First-principles data

## MgAl₂O₄ spinel, interstitial Fe (Feᵢ), under the most favourable growth conditions for the dopant, Δμ_Fe = 0 eV relative to the elemental phase
r²SCAN with HSE06 band edges results
remark: a lower state may be missing; not checked against measurements
formation energy at the VBM for charge state +2: -2.65 eV
formation energy at the VBM for charge state +1: 2.12 eV
formation energy at the VBM for charge state 0: 8.34 eV
formation energy at the VBM for charge state -1: 15.04 eV
formation energy at the VBM for charge state -2: 22.79 eV
ΔHf (EF = E_VBM + Eg/2): 4.53 eV